{"formula": "α-Al2O3", "sg": "R-3c", "case": "Ag on Al's site, charge +1, spin 1/2, about C1 symmetry, nucleus: O with 3 Al at 1.91 to 2.06 Å and 1 Ag at 2.00 Å, 2.0 Å from the atom with the most spin", "xc": "DFT-HSE06", "site-projected net spin of p character (PAW sphere) [electrons]": 0.032}
{"formula": "sinoite (Si2N2O)", "case": "pair made of a F substitutional on O and a B substitutional on Si, charge -1, spin 1/2, about C1 symmetry, nucleus: N with 3 Si at 1.69 to 1.91 Å, 1.91 Å from the atom with the most spin", "xc": "DFT-HSE06", "remark": "this charge is never the stable one", "site-projected net spin of p character (PAW sphere) [electrons]": 0.058}
{"formula": "wurtzite AlN", "case": "Sn substitutional on Al, charge 0, spin 1/2, about Cs symmetry, nucleus: N with 3 Al at 1.89 to 1.91 Å and 1 Sn at 2.10 Å, 2.1 Å from the atom with the most spin", "xc": "DFT-HSE06", "remark": "this charge is never the stable one", "site-projected net spin of p character (PAW sphere) [electrons]": 0.006}
{"formula": "HfSiO4", "sg": "I4_1/amd", "case": "pair made of the O vacancy and a B substitutional on Si, charge +2, spin 1/2, about Cs symmetry, nucleus: O with 1 B at 1.34 Å and 2 Hf at 2.19 to 2.31 Å, 2.39 Å from the atom with the most spin, mean of 2 alike", "xc": "DFT-HSE06", "site-projected net spin of p character (PAW sphere) [electrons]": 0.058}
{"formula": "monoclinic ZrO2", "sg": "P21/c", "case": "Co on Zr's site, charge -2, spin 3/2, about C1 symmetry, nucleus: O with 2 Zr at 1.97 to 2.09 Å and 1 Co at 2.06 Å, 2.06 Å from the atom with the most spin", "xc": "DFT-HSE06", "site-projected net spin of p character (PAW sphere) [electrons]": 0.029}
{"formula": "ordered Hf0.5Zr0.5O2", "sg": "Pc", "case": "pair made of a Sc substitutional on Hf and a La substitutional on Hf, polar orthorhombic phase, Hf and Zr in alternate (001) planes, charge -1, spin 1/2, about C1 symmetry, nucleus: O with 2 Hf at 2.05 to 2.15 Å and 1 Zr at 2.15 Å, 4.55 Å from the atom with the most spin", "xc": "DFT-HSE06", "remark": "this charge is never the stable one", "site-projected net spin of p character (PAW sphere) [electrons]": 0.021}
{"formula": "hexagonal La2O3", "sg": "P-3m1", "case": "Fe substitutional on La, charge +2, spin 7/2, about Cs symmetry, nucleus: O with 1 Fe at 1.91 Å and 3 La at 2.61 to 2.85 Å, 1.91 Å from the atom with the most spin", "xc": "DFT-HSE06", "site-projected net spin of p character (PAW sphere) [electrons]": 0.368}
{"formula": "monoclinic HfO2", "sg": "P2_1/c", "case": "pair made of a Ta substitutional on Hf and a Sc substitutional on Hf, charge +1, spin 1/2, about C1 symmetry, nucleus: O with 3 Hf at 2.04 to 2.15 Å, 2.76 Å from the atom with the most spin", "xc": "DFT-HSE06", "site-projected net spin of p character (PAW sphere) [electrons]": 0.047}
{"formula": "wurtzite GaN", "sg": "P6_3mc", "case": "pair made of a H interstitial defect and an As substitutional on N, charge 0, spin 1/2, about Cs symmetry, nucleus: N with 4 Ga at 1.93 to 1.97 Å, 1.97 Å from the atom with the most spin", "xc": "DFT-HSE06", "remark": "this charge is never the stable one", "site-projected net spin of p character (PAW sphere) [electrons]": 0.036}
{"formula": "bixbyite In2O3", "sg": "Ia-3", "case": "pair made of an O self-interstitial and a Ti substitutional on In, charge +2, spin 1/2, on the In site with 6 O at a mean 2.19 Å, about C1 symmetry, nucleus: O with 1 O at 1.31 Å, 1 Ti at 2.09 Å and 1 In at 2.29 Å, 1.31 Å from the atom with the most spin", "xc": "DFT-HSE06", "site-projected net spin of p character (PAW sphere) [electrons]": 0.345}
{"formula": "cubic Y2O3", "case": "pair made of a H interstitial defect and a Ge substitutional on Y, charge +1, spin 1/2, on the Y site with 6 O at a mean 2.28 Å, about C1 symmetry, nucleus: O with 1 Ge at 1.81 Å and 3 Y at 2.33 to 2.53 Å, 1.81 Å from the atom with the most spin", "xc": "DFT-HSE06", "remark": "this charge is never the stable one", "site-projected net spin of p character (PAW sphere) [electrons]": 0.052}
{"formula": "beta-Ga2O3", "sg": "C2/m", "case": "Al on Ga's site next to Be on Ga's site, charge 0, spin 1/2, on the Ga site with 4 O at a mean 1.84 Å and the Ga site with 6 O at a mean 2.00 Å, about C1 symmetry, nucleus: Be with 3 O at 1.60 to 1.65 Å, part of the defect, 2.01 Å from the atom with the most spin", "xc": "DFT-HSE06", "site-projected net spin of p character (PAW sphere) [electrons]": -0.004}
{"formula": "alpha-quartz SiO2", "sg": "P3_221", "case": "pair made of a Na interstitial defect and a Ge substitutional on Si, charge 0, spin 1/2, about C1 symmetry, nucleus: O with 2 Si at 1.61 Å, 3.63 Å from the atom with the most spin", "xc": "DFT-HSE06", "remark": "this charge is never the stable one", "site-projected net spin of p character (PAW sphere) [electrons]": 0.003}
{"formula": "α-quartz GeO2", "case": "pair made of a N substitutional on O and a N substitutional on O, charge +1, spin 1/2, about C1 symmetry, nucleus: N with 1 N at 1.35 Å and 2 Ge at 1.95 to 1.96 Å, part of the defect and with the most spin", "xc": "DFT-HSE06", "site-projected net spin of p character (PAW sphere) [electrons]": 0.326}
{"formula": "4H-SiC", "case": "Be substitutional on Si, 4H polytype, charge 0, spin 1, on the hexagonal site of Si, about Cs symmetry, nucleus: Be with 3 C at 1.77 to 2.06 Å, part of the defect, 2.06 Å from the atom with the most spin", "xc": "DFT-HSE06", "site-projected net spin of p character (PAW sphere) [electrons]": 0.069}
{"formula": "beta-Si3N4", "case": "Pd substitutional on Si, charge -2, spin 1, about Cs symmetry, nucleus: N with 3 Si at 1.74 to 1.76 Å, 3.0 Å from the atom with the most spin", "xc": "DFT-HSE06", "site-projected net spin of p character (PAW sphere) [electrons]": 0.019}
{"formula": "tetragonal TiSrO3", "case": "pair made of a Sc substitutional on Ti and a Na substitutional on Sr, charge -1, spin 1/2, about C1 symmetry, nucleus: O with 2 Ti at 2.05 to 2.07 Å, 1 Na at 2.74 Å and 2 Sr at 2.74 to 2.81 Å, with the most spin", "xc": "DFT-HSE06", "remark": "this charge is never the stable one; some of the distortion may be the host's own", "site-projected net spin of p character (PAW sphere) [electrons]": 0.595}
{"formula": "ZnGaInO4", "sg": "P2/m", "case": "pair made of a Li substitutional on Zn and a Ga-on-Zn antisite, Ga and Zn ordered in rows, charge +1, spin 1/2, about C1 symmetry, nucleus: O with 2 Ga at 1.85 to 2.12 Å and 2 Zn at 2.05 to 2.06 Å, 2.62 Å from the atom with the most spin", "xc": "DFT-HSE06", "site-projected net spin of p character (PAW sphere) [electrons]": 0.058}
{"formula": "h-BN", "sg": "P6_3/mmc", "case": "pair made of a C substitutional on B and an Al substitutional on B, at the measured lattice, charge 0, spin 1/2, about C1 symmetry, nucleus: N with 1 C at 1.40 Å and 2 B at 1.43 to 1.46 Å, 1.4 Å from the atom with the most spin", "xc": "DFT-HSE06", "site-projected net spin of p character (PAW sphere) [electrons]": 0.001}